Computed values

r2SCAN gives LaSiO3F in No. 190 an incompressibility of 113 GPa.
r2SCAN predicts that Mo2HfB2 in No. 127 has an incompressibility of 254 GPa.